AlScTa2O8 in P2 (external pressure of 4 GPa) was studied in PET-OMat-S (machine-learned potential), where its volume equals 10.9 Å³ per atom.